{"compound": "adsorbed Al(C2H5)2 on Al/Ni-terminated NiAl(110)", "method": "rev-vdW-DF2", "Bader charge on the adsorbate (net) [e]": 0.47, "adsorption-induced work function change at a coverage of one adsorbate per 0.94 nm² [eV]": -0.28, "highest adsorbate normal-mode frequency (harmonic approximation) [cm-1]": 2979}
{"compound": "Rh(111) with adsorbed SiH3(NiPr2) and no other surface species or termination layer", "system": "molecular adsorption, coverage 1.01 nm⁻²", "method": "r2SCAN+rVV10", "remark": "at best metastable, as a reacted form is lower in r2SCAN+rVV10", "Bader charge on the adsorbate (net, positive for electron loss) [e]": 0.01, "adsorption-induced work function change [eV]": -0.53}
{"compound": "MeOH adsorbed on hydroxylated monoclinic HfO2(-111), with 2.3 terminal OH and 2.3 bridging OH per nm²", "system": "molecular adsorption, coverage 0.76 nm⁻²", "method": "r2SCAN+rVV10", "Bader charge on the adsorbate (net, positive for electron loss) [e]": 0.01, "adsorption-induced vacuum level shift [eV]": -0.34}
{"compound": "monomeric trimethylaluminum on bare IrO2(110)", "system": "molecular adsorption, coverage 0.83 nm⁻²", "method": "r2SCAN+rVV10", "remark": "the thin slab distorts; at best metastable, as a reacted form is lower in r2SCAN+rVV10", "Bader charge on the adsorbate (net, positive for electron loss) [e]": 0.42, "adsorption-induced work function change [eV]": -1.22}